Computed values

## BiSbSeTe2 (R3m), sheet, 1 layer
revPBE+D3(BJ) results
theoretical band gap: 0.83 eV